| Crystal | Space group | System | Method | Remark | Result |
|---|---|---|---|---|---|
| cubic ruthenium silver oxide RuAgO3 | Fd-3m | uniaxial strain ∥ [111]: +0.5% | DFT-LDA | - | N(E) within ~0.4 eV of E_F 0.768 states/eV per atom; energy difference ΔE with respect to the unstrained lattice 0.135 meV/atom; uniaxial stress (+ tensile, − compressive) 0.991 GPa |
| orthorhombic titanium hafnium niobium oxide TiHf2NbO8 | Cmm2 | sheared by +4.5% between the [001] and [100] axes | DFT-LDA | doubtful | N(E) within ~0.4 eV of E_F 0.351 states/eV per atom; spin polarisation in the vicinity of the Fermi level 34.47 % |
| hexagonal tantalum molybdenum sulfide TaMo3S8 | P-6m2 | +4.5% strain along the [0001] axis, no transverse cell relaxation | DFT-LDA | - | N(E) within ~0.4 eV of E_F 0.174 states/eV per atom |
| hexagonal nickel bismuth antimonide Ni4Bi3Sb | P-6m2 | - | WC | - | N(E) within ~0.4 eV of E_F 0.601 states/eV per atom |
| Ti3Ta3C4N2 | P4mm | - | DFT (PBEsol) | - | N(E) within ~0.4 eV of E_F 0.358 states/eV per atom |
| PbSi5C3Ge3 | P3m1 | at 8 GPa | rev-vdW-DF2 | doubtful | N(E) within ~0.4 eV of E_F 0.269 states/eV per atom |
| NbW2MoSe8 | P3m1 | -3.6% biaxial strain in the (0001) plane | GFN1-xTB (tight binding) | - | N(E) within ~0.4 eV of E_F 0.324 states/eV per atom; energy difference ΔE with respect to the unstrained lattice 26.39 meV/atom; average in-plane normal stress (+ tensile, − compressive) -6.482 GPa |
| hexagonal Ru4GePb | P-6 | - | DFT (PBEsol) | - | N(E) within ~0.4 eV of E_F 1.397 states/eV per atom; spin polarisation in the vicinity of the Fermi level -3.58 %; max. atomic spin moment m_s 0.208 μ_B |
| monoclinic niobium titanium oxide NbTi3O8 | P2/m | (010) plane strained biaxially by -1% | GFN1-xTB (tight binding) | - | N(E) within ~0.4 eV of E_F 0.351 states/eV per atom; energy difference ΔE with respect to the unstrained lattice 1.535 meV/atom; average in-plane normal stress (+ tensile, − compressive) -2.514 GPa |
| hexagonal K-Co-In compound KCo2In9 | P6/mmm | - | DFT (PBEsol) | - | N(E) within ~0.4 eV of E_F 0.318 states/eV per atom |
| hexagonal close-packed nickel | - | ferromagnetic (0001) planes stacked antiferromagnetically | DFT (PBEsol) | doubtful: the average over energy may be far from the value at the Fermi level itself, and can even change the other way | N(E) within ~0.4 eV of E_F 2.198 states/eV per atom |
| Ta3AlC2 | P63/mmc | - | revPBE | - | N(E) within ~0.4 eV of E_F 0.202 states/eV per atom |